Task: estimate the HSE result for the (010) face of ordered Sc0.4In0.4Ga0.2N in Immm (slab thickness = 9.1 Å).
Answer: calculated direct gap E_g,dir 1.919 eV

Q: What does EV93 give for the (010) surface of MgCdS2 in Pna21 (4.1 Å film)?
A: The calculated direct gap E_g,dir is 3.211 eV.

Q: What does HSEsol give for an ultrathin sheet of La2PbI2 in R-3m (1-layer)?
A: The calculated direct gap E_g,dir is 0.788 eV.

Q: What does HSE give for the (001) face of BeAs2 in P21/c (slab thickness = 11.0 Å)?
A: The calculated direct gap E_g,dir is 0.807 eV.

Q: What does HISS give for the (010) face of Ga2SSeTe in Cm (slab thickness = 3.9 Å)?
A: The calculated direct gap E_g,dir is 3.284 eV.

Q: What does r²SCAN+D4 give for InAl5As6 in C2?
A: The calculated direct gap E_g,dir is 1.841 eV.

Task: estimate the HSE result for the (010) face of ZrSSe in Pnma (slab thickness = 3.8 Å).
Answer: calculated direct gap E_g,dir 2.427 eV

Q: What does HSE give for the (11-20) face of ZnAlAsS in R3m (slab thickness = 7.8 Å)?
A: The calculated direct gap E_g,dir is 2.975 eV.

Task: estimate the HSE12+SOC result for a (100)-cut slab of AgAlO2 (thickness ≈ 11 Å, Na substituted for the outermost Ag).
Answer: calculated direct gap E_g,dir 2.676 eV

Q: What does HSE12s give for the (001) surface of Na2TiO3 in C2/c (5.0 Å film)?
A: The calculated direct gap E_g,dir is 4.968 eV.

Task: estimate the HSEsol result for a (110)-cut slab of FrTlCl3 (thickness ≈ 8 Å, F substituted for the outermost Cl).
Answer: calculated direct gap E_g,dir 3.245 eV

Q: What does HISS+SOC give for the (001) surface of TlCO2H in Pnna (8.7 Å film)?
A: The calculated direct gap E_g,dir is 4.413 eV.